First-principles data

Within DFT-LDA, Rb2KTlCl4 in P2/m, monoclinic is found to have a formation energy of -1.85 eV per atom.

Li2SiSe3 in Cc was studied in DFT-LDA (remark: doubtful: it includes the strain energy of another functional's geometry), where its formation energy equals -0.86 eV per atom.

AlBAs2 in R3m, rhombohedral (under uniaxial strain of -3% in the [1-100] direction) was studied in DFT (PBEsol), where its wavenumber of the lowest-lying optical phonon at the Brillouin zone centre (negative if imaginary) equals 81.51 cm-1.

Within mBEEF, Ga8PAs5Sb2 in R3m, rhombohedral (remark: doubtful: it includes the strain energy of another functional's geometry) is found to have a formation energy of -0.33 eV per atom.

PdNi2InSb in P3m1, trigonal was studied in DFT-LDA, where its formation energy equals -0.29 eV per atom.

B20 ReSi was studied in r2SCAN meta-GGA, where its formation energy equals -0.29 eV per atom. Experimentally, ReSi (P213) has a formation enthalpy of -42.6 kJ/mol (298 K).

Zr2SbS in R3m, rhombohedral (in the unit cell of Ti2SbS) was studied in optB86b-vdW, where its density of electronic states g(E) within roughly 0.2 eV on either side of the Fermi level equals 0.485 states/eV per atom and its avg. Fermi velocity vF equals 5.850 10⁵ m/s.

ordered AlSe0.5S0.5 in R3m, rhombohedral (in the unit cell of Ga2SeS) was studied in HSE06+D3(BJ), where its computed band gap Eg equals 1.86 eV.

Within SevenNet-0 (machine-learned potential), BaGa2Sn3 in P6/mmm, hexagonal is found to have an elastic modulus C44 of 5.64 GPa, a Poisson's ratio νH in the Hill approximation of 0.415, a polycrystalline longitudinal sound velocity of 2.778 km/s, a shear sound speed (polycrystalline) of 1.057 km/s and a Debye temperature derived from elastic moduli of 116.2 K.

Within HSE06 hybrid DFT, LaBr2I in Cmcm, orthorhombic (remark: doubtful: it relaxed to a cell whose proportions differ from the given one's by over 8%) is found to have a direction-averaged hole mass mh (harmonic mean) of 0.980 m0, an isotropic shear modulus μ (Hill approximation) of 5.29 GPa, an E_Hill of 13.26 GPa, a Poisson's ratio νH in the Hill approximation of 0.254, a polycrystalline longitudinal sound velocity of 1.856 km/s and a shear sound speed (polycrystalline) of 1.065 km/s.

Within r2SCAN meta-GGA, Y2SSe2 in Immm, orthorhombic (biaxial ε∥ = -3%, (100) plane) is found to have a longest Y–X distance (X = first-shell neighbor) of 2.842 angstrom and a relative change in the (100) interplanar spacing of 1.175 %.

YAu3B2 in P6/mmm, hexagonal was studied in PET-OMat-S (machine-learned potential), where its bulk modulus equals 151 GPa.